Calculated properties

With LAK on r2SCAN geometries, we obtain for an O atom (bonded to 2 Ga and 1 Zn; 3.00 Å from the defect) at interstitial H (charge -1; as H on metal; nearest metals Ga at 1.7 Å, Zn at 1.7 Å, Zn at 2.8 Å, Ga at 3.1 Å and Zn at 3.2 Å) in amorphous InGaZnO4 (remark: such values missed their lab check; a learned potential made the glass; usually not the lowest form at this charge; the sign means little, as η is near 1) a quadrupole coupling C_Q of ¹⁷O of -2.52 MHz.